First-principles data

Task: estimate the r2SCAN+rVV10 result for RhPdPb<sub>4</sub> (#97).
Answer: shear modulus 29 GPa and Young's modulus 78 GPa

Q: What does HSE06+D3 give for Sc3BO6 (Cmc21)?
A: The volume is 9.8 Å³/atom.

Task: estimate the HSE06 result for GeSi2O6 (C2).
Answer: calculated band gap 6.79 eV

Q: What does r2SCAN+U give for Li<sub>6</sub>Co<sub>5</sub>(P<sub>2</sub>O<sub>7</sub>)<sub>4</sub> (#2)?
A: The calculated least direct gap is 3.65 eV.

Task: estimate the a fit to the RPA's screening (on r2SCAN's bands) result for B3 MgTe.
Answer: inverse range of the screening 1.09 Å⁻¹

Q: What does r²SCAN give for the point defect Co<sub>i</sub> in cubic Mg<sub>2</sub>Ge (remark: may include the filling of a band)?
A: The binding energy of one added Co atom is -1.54 eV.

Q: What does r²SCAN give for zinc-blende BePo?
A: The shear modulus is 35 GPa and the Young's modulus is 85 GPa.

Task: estimate the r2SCAN+U result for Na<sub>2</sub>Ni<sub>3</sub>O<sub>5</sub> (#12).
Answer: energy of formation -1.29 eV/atom

Q: What does r²SCAN give for PdSi<sub>15</sub>C<sub>16</sub> (#8)?
A: The shear modulus is 166 GPa and the Young's modulus is 398 GPa.

Q: What does r2SCAN+rVV10 give for BaSnS<sub>3</sub> (#62)?
A: The density is 4.79 g/cm³, the energy above competing phases is -18 meV/atom and the cohesive energy is 4.36 eV/atom.
Experimentally, BaSnS3 (monoclinic) has a density of 4.14 g/cm³ (experimental).

Q: What does HSE06 give for MgPTe<sub>3</sub> (#12)?
A: The calculated band gap is 1.48 eV.

Q: What does DD-RSH-CAM with spin-orbit coupling give for Ag<sub>2</sub>HgGeSe<sub>2</sub>S<sub>2</sub> (#5)?
A: The calculated excess of the least direct gap over the band gap by DD-RSH-CAM is 0.00 eV.

Q: What does HSE06 give for RuSi15N32 (R-3)?
A: The calculated band gap is 1.80 eV.

Task: estimate the r²SCAN result for ordered Hf<sub>0.25</sub>Ti<sub>0.75</sub>N (#166).
Answer: net moment 0.00 μB/atom

Q: What does r²SCAN give for the (010) surface of ThCo2Ni3 (Cmmm)?
A: The surface energy is 1.94 J/m2.

Task: estimate the r²SCAN result for CaAuSb (#216).
Answer: density 7.69 g/cm³, energy above competing phases 6 meV/atom, cohesive energy 3.60 eV/atom and states at Fermi level 0.01 per eV per atom

Q: What does r²SCAN give for UCu<sub>5</sub>Al<sub>7</sub> (#44)?
A: The spin polarisation of the current, negative for the minority spin is 0.00 %, the lowest plasma frequency of any direction is 2.88 eV, the highest plasma frequency of any direction is 3.82 eV, the resistivity times mean free path is 21.4 10⁻¹⁶ Ω m², the resistivity times mean free path, along the best axis is 16.4 10⁻¹⁶ Ω m² and the resistivity times mean free path, along the worst axis is 27.9 10⁻¹⁶ Ω m².

Q: What does r2SCAN+D4 give for As3Te4 (R-3m)?
A: The energy of formation is 0.08 eV/atom.

Q: What does a learned potential, on slabs that it relaxed and DFT didn't give for SrPtIn (#62)?
A: The mean surface energy of the equilibrium shape, from slabs that a learned potential relaxed and DFT didn't is 0.96 J/m², the share of the equilibrium shape on its main form of face, from slabs that a learned potential relaxed and DFT didn't is 31 %, the flatness of the equilibrium shape, from slabs that a learned potential relaxed and DFT didn't is 1.1, the elongation of the equilibrium shape, from slabs that a learned potential relaxed and DFT didn't is 1.05 and the sphericity of the equilibrium shape, from slabs that a learned potential relaxed and DFT didn't is 0.95.

Q: What does r2SCAN+rVV10 give for GdSiBr (P-3m1)?
A: The exfoliation energy is 14.5 meV/Å² and the exfoliation energy without the dispersion term is 1.89 meV/Å².

Q: What does LDA give for VSe<sub>5</sub> (#63) (compare: elements)?
A: The volume in LDA is 21.97 Å³ per atom, the formation energy in LDA is -0.348 eV per atom and the largest moment on an atom in LDA is 0.00 μB.

Task: estimate the r2SCAN+rVV10 result for Zr<sub>2</sub>SiAsSe<sub>2</sub> (#115).
Answer: volume 19.0 Å³/atom

Task: estimate the r²SCAN result for K<sub>2</sub>AlF<sub>5</sub> (#123).
Answer: energy of formation -3.52 eV/atom

Q: What does HSE06 give for NaScP<sub>2</sub>O<sub>7</sub> (#14)?
A: The calculated band gap is 7.20 eV.